Simulation summary

Task: estimate the TM result for scheelite LuNbO4 in I4_1/a, No. 88 (ε_biax = +2.4% in the (001) plane).
Answer: theoretical smallest direct gap 4.038 eV

Task: estimate the r²SCAN result for Cs2UO4 in I4/mmm (+1.5% biaxial strain in the (001) plane).
Answer: theoretical smallest direct gap 2.042 eV

Task: estimate the M06-SX result for YBiO2Se in Cmcm.
Answer: theoretical smallest direct gap 3.107 eV

Q: What does r²SCAN+D4 give for LuI3 in P6_3/m, No. 176 (shear strain of +1.8% between the [0001] and [11-20] directions)?
A: The theoretical smallest direct gap is 2.793 eV.
Experiment gives unstrained LuI3 (R-3) a band gap of 4.2 eV.

Q: What does HSE06+D3 give for Ge2S3H2 in R-3 (-1.5% biaxial strain in the (0001) plane)?
A: The theoretical smallest direct gap is 3.777 eV, the energy difference ΔE with respect to the unstrained lattice is 0.502 meV per atom and the average of the two in-plane principal stresses (tension taken as positive) is -0.210 GPa.

Task: estimate the GW (G0W0@HSE06) result for In4Ga2P5As in P3m1 (+3% uniaxial strain along [1-100]).
Answer: theoretical smallest direct gap 0.950 eV

Q: What does HSE06 give for RbHg2ScTe4 in I222, No. 23 (shear strain of +0.75% between the [010] and [100] directions)?
A: The theoretical smallest direct gap is 2.371 eV, the hole effective mass mh* harmonically averaged over directions is 1.369 m₀, the energy difference ΔE with respect to the unstrained lattice is -0.361 meV per atom and the shear stress component is 0.070 GPa.

Q: What does BEEF-vdW give for Cd4ZnS5 in I-4m2, No. 119?
A: The theoretical smallest direct gap is 1.191 eV.

Task: estimate the vdW-DF-cx result for NaLa2TlSe4 in P2/m, No. 10.
Answer: theoretical smallest direct gap 1.837 eV

Task: estimate the r²SCANh result for LiNbRuGe in F-43m, No. 216 (lattice parameters set to LiNbRuSi values).
Answer: theoretical smallest direct gap 2.042 eV

Q: What does HSEsol give for C6H3Cl3 in C2/c (at 4 GPa)?
A: The theoretical smallest direct gap is 4.131 eV and the hole effective mass mh* harmonically averaged over directions is 1.336 m₀.

Task: estimate the r²SCAN+rVV10 result for LiTlGeF6 in F-43m, No. 216.
Answer: theoretical smallest direct gap 5.167 eV